LaCrSe$_{3}$ in Pnma / r2SCAN / largest atomic magnetic moment 2.93 μ_B / magnetization 0.30 T / energetic preference for ferromagnetism over the lowest-lying alternative ordering 7.1 meV per magnetic atom
Na$_{2}$ReCl$_{6}$ in R-3 / r2SCAN+rVV10 / volume per atom 24 Å3/atom
MnF (manganese monofluoride) in R-3m, start: HSE06 / G0W0 from HSE06 / QP energy gap E$_{g}$ from HSE06-based G0W0 1.97 eV / spin-conserving E$_{g}$^dir (G0W0/HSE06) 2.72 eV / CBM exchange splitting (G0W0, HSE06 starting point) 0.00 eV / VBM spin splitting (G0W0, HSE06 starting point) 0.00 eV
CsLiHgCl$_{4}$ in I222 / HSEsol / net spin moment 0.0 μB per atom